Calculated properties

We ran PBE on SnGe3F8 (C2, #5) and found that its longitudinal acoustic velocity (polycrystalline average) is 2.031 km s⁻¹, its transverse wave speed cT in a polycrystalline solid is 1.251 km s⁻¹ and its ΘD (elastic) is 154.2 K. When the (001) surface of BaPtSi (P213) (9.9 Å film) is calculated with PBE (remark: doubtful: it includes the strain energy of another functional's geometry), the surface energy per unit area is 0.98 J/m². We ran MACE-MPA-0 (machine-learned potential) on TiZrSnSiO8 (P-1) and found that its heat of formation is -2.70 eV per atom. When Hf3CN2 (Immm, #71) is calculated with PBE, the heat of formation is -1.57 eV per atom. We ran PET-OMat-S (machine-learned potential) on Ni3Fe2 (Immm, #71) (remark: without LO-TO splitting) and found that its highest optical phonon frequency at Γ is 270 cm-1. When a neutral niobium vacancy (VNb) in MoNbSSe3 (P3m1, #156) (24-atom cell, from the pure elements) is calculated with LDA (remark: doubtful: it includes the strain energy of another functional's geometry), the formation energy is 4.88 eV. We ran r²SCAN on Si substituting for Al (next to 3 As and 1 Sb) in GaAl4As3Sb2 (Cm) (1 in 12) and found that its calculated max. energy gap near EF is 0.871 eV and its calculated electronic gap between occupied and empty levels is 0.000 eV. When a neutral arsenic vacancy (VAs) in CuPt-ordered Ga2PAs (R3m, #160) (28-atom cell, from the pure elements) is calculated with PET-OMat-S (machine-learned potential), the formation energy is 2.73 eV. When Ba4ZrTiSn2O12 (I4/mmm) is calculated with PBEsol (remark: doubtful), the orientationally averaged effective hole mass (harmonic average) is 1.359 m₀. We ran PBEsol on a (001)-oriented surface of SiGe (C2/c, #15) (9.6 Å film, hydrogen-capped) and found that its E_vac − E_CBM is 3.96 eV. When a (001)-oriented surface of Al12W (Im-3, #204) (7.5 Å film) is calculated with PBE, the electronic DOS in a window of about ±0.2 eV centered on the Fermi energy is 0.394 states/eV per atom. We ran PET-OMAD-S (machine-learned potential) on Ag3Cu2Mg3 (C222, #21) and found that its heat of formation is -0.10 eV per atom. We ran PBEsol on CdMg3SSeTe2 (Pmm2, #25) and found that its mass density is 3.957 g/cm^3, its nearest-neighbor distance averaged over all atoms is 2.583 Å, its lattice parameter a is 4.359 Å, its lattice parameter b is 8.718 Å, its unit-cell parameter c is 6.091 Å and its average distance between Cd and its 4 nearest neighbours is 2.684 Å. When a (10-10)-oriented surface of wurtzite magnesium selenide (P6_3mc, #186) (14.6 Å film) is calculated with PET-MAD-S 1.6 (machine-learned potential), the surface energy per unit area is 0.50 J/m². We ran LAK on orthorhombic perovskite barium lead oxide and found that its heat of formation is -2.00 eV per atom. We ran HSE06@PBE on a sheet of 1T-SnSe2 (P-3m1) (3 layers) and found that its calculated minimum vertical band gap is 1.519 eV. When bulk SnSe2 (CdI2 type, P-3m1) is measured, the smallest direct gap is 1.97 eV (single crystal, 77 K, allowed direct transitions, optical absorption edge). We ran PBE+D3(BJ) on GaYSe3 (P3m1, #156) and found that its volume is 26.1 Å³/atom. When a (0001)-oriented surface of Fe6LiGe4 (R-3m, #166) (12.8 Å film) is calculated with PBEsol, the electronic DOS in a window of about ±0.2 eV centered on the Fermi energy is 0.800 states/eV per atom and the largest local magnetic moment (spin contribution) is 2.010 μB. When a neutral Ga vacancy in a sheet of GaSe (36-atom cell) is calculated with LDA, the calculated max. energy gap near EF is 0.840 eV and the calculated electronic gap between occupied and empty levels is 0.000 eV. We ran PBEsol on a (001)-oriented surface of CuNi2Co2 (Immm, #71) (6.2 Å film) and found that its electronic DOS in a window of about ±0.2 eV centered on the Fermi energy is 1.273 states/eV per atom, its electron spin polarization in an energy window around EF is -76.49 % and its largest local magnetic moment (spin contribution) is 1.853 μB. When phosphorus at the selenium position (PSe) (site 4 of 7) in Hf4Se7Te (Pm, #6) (1 in 14) is calculated with PBE+D3(BJ), the lattice parameter a is 6.447 Å, the lattice parameter b is 3.715 Å, the unit-cell parameter c is 12.24 Å, the average distance from the impurity site to the 3 nearest atoms is 2.541 Å and the change in average atomic volume is -1.738 %. When ZrTiNb2B8 (Cmmm) is calculated with PBEsol, the heat of formation is -0.94 eV per atom. We ran PBEsol on a 2D slab of MgTiO3 (magnesium titanium trioxide) and found that its VBM depth below vacuum is 5.19 eV. When O substituting for F in rutile MgF2 (P42/mnm) (1 in 16) is calculated with PBEsol, the lattice parameter a is 4.655 Å, the unit-cell parameter c is 3.066 Å, the average distance from the impurity site to the 3 nearest atoms is 2.037 Å and the change in average atomic volume is 0.818 %.